Calculated properties

Q: What does DFT (r2SCAN) give for the 11 O atoms (those within 4 Å of the defect) at an O vacancy holding one H (charge +1; as H on metal; the missing O was bonded to 2 Ga and 1 Zn; nearest metals Ga at 1.8 Å, Zn at 1.8 Å, Ga at 2.9 Å, Zn at 3.8 Å and Ga at 3.9 Å) in amorphous InGaZnO4 (remark: not checked against measurements; a learned potential made the glass; without the cell's charged background, about 0.2 eV higher per unit of positive charge)?
A: The mean initial-state O 1s binding-energy shift (relative to the same atoms without the defect) is 0.12 eV.